Calculated properties

| Formula | Space group | System | Functional | Result |
|---|---|---|---|---|
| HfZrTi2Ge4Si4 | C222 | -0.75% uniaxial strain along [010] | DFT (r2SCAN) | density of states within about 0.4 eV of the Fermi energy 0.326 states/eV per atom; total energy per atom referenced to zero strain 1.024 meV per atom; uniaxial tensile stress (negative in compression) -2.454 GPa |
| monoclinic SnGe3Si2N8 | Pm | - | DFT (LDA) | mean atomic volume 12.0 Å³/atom |